monoclinic ZnBa2PN [P21/m] was studied in r2SCAN+rVV10, where its cell volume per atom equals 24.7 Å3/atom.
tetragonal ScFeBa2AsO3 [P4/nmm] was studied in r²SCAN, where its cell volume per atom equals 18.1 Å3/atom.
orthorhombic TiBaSeS2 [C2221] was studied in r²SCAN, where its cell volume per atom equals 24.4 Å3/atom.
Within r²SCAN, cubic PuCaRb2O6 [Fm-3m] is found to have a cell volume per atom of 16.1 Å3/atom.
monoclinic In3Ni7 [C2/m] was studied in r²SCAN, where its cell volume per atom equals 13.1 Å3/atom.
Within r2SCAN+rVV10, rhombohedral Tl2LiCsCl8 [R32] is found to have a cell volume per atom of 28.7 Å3/atom.
FrGaSe2 [C2/c] was studied in r2SCAN+rVV10, where its cell volume per atom equals 34.4 Å3/atom.
Within r2SCAN+rVV10, monoclinic RhCo5Se12 [C2/m] is found to have a cell volume per atom of 18.5 Å3/atom.